Simulation summary

Within MACE-MPA-0 (machine-learned potential), MoPd₂NiGe₂ (No. 115) is found to have a heat of formation of -0.23 eV per atom.
Ni₄NbGe₃ (No. 6) was studied in LAK, where its density of states within about 0.2 eV of the Fermi energy equals 0.555 states/eV per atom.